crystal, symmetry, functional, magnetic moment [μB/atom]
WLaBaLiO6, #7, DFT-HSE06, 0.0
strontium zinc arsenide (SrZn2As2), #164, DFT-r2SCAN, 0.0
Ta7Nb2InS2, P4/mmm, DFT-r2SCAN, 0.0
hafnium mercury hydride (Hf7Hg2H), #139, DFT-r2SCAN, 0.0
lithium lutetium iodide (LiLu2I3), #139, DFT-r2SCAN, 0.0
Se4O7, #4, DFT-r2SCAN, 0.0
Al2In6ZnGeN10, #1, DFT-r2SCAN, 0.0
IrGa7In6Ag14O28, #147, r²SCANh, 0.0